First-principles data

Calculations on hexagonal K2S2 in P-62m with r²SCAN+rVV10 yield a band-gap shift per unit pressure of 7.4 meV/GPa, a theoretical band-gap deformation potential dE_g/d ln V of -0.16 eV, a theoretical aV (lowest direct gap) of -1.08 eV and a bulk modulus of elasticity of 22.0 GPa.